First-principles data

The band of the skeletal bend at N bonded to two C and Hf (mixed with the skeletal bend at Hf bonded to three N and two O; the lower in wavenumber of 2 such; 2 modes per cell) at the reacting site after the step O-H* + Hf(NEtMe)4 → O-Hf(NEtMe)3* + HNEtMe on α-cristobalite SiO2(101) with 4.9 single silanols per nm² (1.6 nm² cell) was studied in rev-vdW-DF2 (remark: not checked against measurements; the product may have lower forms; less sure, as it couples to atoms that were held), where its surface-normal component of the infrared intensity per cell equals 16 km/mol.
Within RPBE//rev-vdW-DF2, the reaction AlCl* → Al* + Cl* on W(110) (remark: DFT didn't follow the whole path) is found to have an ETS − EIS, with the adsorbed reactant as initial state of 0.83 eV and an energy of the activated complex relative to the reactant in the gas phase of -1.69 eV.
perovskite BaZrO3 with 1 Ca for Ba in 8 formula units (stress-free, space group Pm, pseudocubic axes a ≤ b ≤ c) was studied in LDA (remark: not checked against measurements; the cell is polar, so this may be a frozen ferroelectric's response; includes local shifts around the defects), where its ionic polarization calculated from formal charges equals 10.0 μC/cm².
Within r2SCAN+rVV10, Ru(EtCp)2 adsorbed on bare β-Mo2N(001) (coverage 0.69 per nm², intact) (remark: partly dissociated, with a bond stretched by over 18%; the surface is metastable, as it has a lower form) is found to have an adsorbate charge state from Bader charge analysis (net charge, electron gain negative) of -1.01 e and a change in surface work function due to the adsorbate of -0.66 eV.
monoclinic (P21/c) Hf0.5Zr0.5O2 with Al on 12.5% of the cation sites and compensating vacancies on 3.12% of the O sites (clamped to the polar phase's (001) plane at 0% biaxial strain, in its own lowest orientation, one quasi-random Hf14Zr14Al4O62 cell) was studied in r2SCAN+rVV10, where its mean Bader net atomic charge on aluminum equals 2.60 e, its mean Bader net atomic charge on hafnium equals 2.71 e, its mean Bader net atomic charge on zirconium equals 2.67 e and its mean Bader net atomic charge on oxygen equals -1.38 e.
Within a collision-limit estimate on ωB97M(2)//PBE0-D3(BJ), the gas-phase reaction InHCl2 → InCl2 + H (remark: not checked against measurements) is found to have a log₁₀ of the upper-bound high-pressure-limit rate coefficient in s⁻¹ at 200 °C of -14.9, a log₁₀ of the upper-bound high-pressure-limit rate coefficient in s⁻¹ at 300 °C of -9.4 and a log₁₀ of the upper-bound high-pressure-limit rate coefficient in s⁻¹ at 400 °C of -5.6.
The carbon recoil atom in C (Fd-3m) (bonded to 4 C, 184-atom cell at 0 K, kicked along [-1 -0.32 -0.49], 54° from pointing at a bonded neighbour, on a line that passes 0.4 Å from the C atom 2.9 Å ahead) was studied in r2SCAN molecular dynamics (remark: not checked against measurements; from the kinematics of one head-on collision with a free atom), where its threshold H ion energy for any lasting displacement damage equals 143 eV, its threshold He ion energy for any lasting displacement damage equals 54.7 eV, its threshold B ion energy for any lasting displacement damage equals 41.1 eV, its threshold F ion energy for any lasting displacement damage equals 43.2 eV, its threshold Ar ion energy for any lasting displacement damage equals 57.7 eV and its threshold As ion energy for any lasting displacement damage equals 86.1 eV.
Within PBEsol, polar orthorhombic (space group No. 29) ZrO2 with Ge on 3.12% of cation sites and uncompensated V_O on 3.12% of the O sublattice (stress-free, one quasi-random Zr31GeO62 cell, uniform polarization reversal with the polar and spacer layers swapping roles) (remark: the same calculation in r2SCAN+rVV10 missed its lab check; real films switch at far lower fields) is found to have an intrinsic coercive field from the maximum slope of the switching path, forward of 9.0 MV/cm and a backward-switching intrinsic Ec, from the steepest gradient of the energy–polarization path of 8.7 MV/cm.